a free-standing (110) film of 10 cation layers cut from rock salt (Fm-3m) GaN, 2×2 cell, with 3 H2O taken up on each face per 50 Å² cell / r2SCAN on r2SCAN+rVV10 geometries (remark: not checked against measurements; the film's outer layers changed phase) / excess energy per surface area (mean of both faces, relative to the crystal and free H2O at 0 K) -1.474 J/m² / energy relative to the bulk wurtzite (P63mc) phase and free H2O at 0 K 698.0 meV per cation
freestanding ZrO2 membrane with (011) faces and 12 cation layers, derived from the polar oIII polymorph (Pca2_1), polar axis: c, adsorbates: none / PBEsol on r2SCAN+rVV10 geometries (remark: not checked against measurements; includes the effect of the field from its faces' net charge; it may have no barrier to the lower form; only metastable) / excess energy per surface area (mean of both faces, relative to the crystal) 1.792 J/m² / energy relative to the bulk monoclinic (P21/c) phase 405.0 meV per cation